Simulation summary

1. AlIn3P4 (space group P-43m), -1% uniaxial strain along [110]: optB88-vdW directionally averaged hole effective mass (harmonic mean) 0.239 mₑ
2. PbSi₅N₈ (space group Pm): GGA-PBE (remark: doubtful) directionally averaged hole effective mass (harmonic mean) 1.984 mₑ
3. Zn₂CdMg₃Te₆ (space group P3m1): GGA-PBEsol directionally averaged hole effective mass (harmonic mean) 0.331 mₑ
4. MnBr₂ (space group C2/m), (001)-plane biaxial strain: -0.8%: DFT-LDA (remark: doubtful) directionally averaged hole effective mass (harmonic mean) 1.424 mₑ